Task: estimate the transition-state theory on rev-vdW-DF2//r2SCAN+rVV10 (no better than guessing on published processes) result for the initial uptake of (cyclopentadienyl)tris(dimethylamido)hafnium with no inhibitor on bare Cu(111) versus amorphous SiO2 with 4.1 F per nm² (precursor at 10 Pa) (remark: this method missed its lab check on sticking probabilities; first steps on ideal surfaces, not a film's selectivity; one patch of a glass that a learned potential made; the limits are for a further step that takes 1 s or no time; the slab has a lower form; this approach missed its lab check on selectivity; uptake on Cu(111) may be too high).
Answer: lower limit of log10 of the uptake rate on Cu(111) over that on fluorinated SiO2 (150 °C) 0.0, lower limit of log10 of the uptake rate on Cu(111) over that on fluorinated SiO2 (250 °C) 0.3, lower limit of log10 of the uptake rate on Cu(111) over that on fluorinated SiO2 (350 °C) 0.6, upper limit of log10 of the uptake rate on Cu(111) over that on fluorinated SiO2 (150 °C) 4.6, upper limit of log10 of the uptake rate on Cu(111) over that on fluorinated SiO2 (250 °C) 6.7 and upper limit of log10 of the uptake rate on Cu(111) over that on fluorinated SiO2 (350 °C) 8.2